With r²SCAN, we obtain for tetragonal LaYPt4Ge4 [P4mm] a volume of 19.0 Å³/atom. With r²SCAN, we obtain for VNi5Zn2 [I4/mmm] a volume of 11.2 Å³/atom. With r²SCAN, we obtain for monoclinic Ag2In6Sn [C2/m] a volume of 25.7 Å³/atom. Calculations on hexagonal Ca2InBi2 [P6_3/mmc] with r²SCAN+rVV10 yield a volume of 31.3 Å³/atom.